Computed values

Compound, Space group, Case, Method, Average screening-induced shift of the nickel 2p3/2 level [eV]
K2NiP, "P-6m2, No. 187", element: Ni, r2SCAN, -0.01
ThNi2, P6/mmm, element: Ni, r2SCAN, -0.23
CeNi2, "Fd-3m, No. 227", -, r2SCAN, -0.30
TbNi2CuSi6, "P4/nmm, No. 129", element: Ni, r2SCAN, 0.10